We ran r2SCAN + spin-orbit coupling on Cs4CaZn3F12 [R-3m] and found that its valence-band spin-splitting energy is 0.00 meV, its linear-in-k valence-band spin-splitting parameter is 0.00 eV Å, its spin-splitting energy ΔE (CB) is 0.00 meV and its conduction-band spin-splitting constant α is 0.00 eV Å.

When Au$_{12}$Cu$_{3}$V [P4/mmm] is calculated with r²SCAN, the absolute value of the spin moment μ$_{S}$ at the V site (SOC included) is 2.59 μB.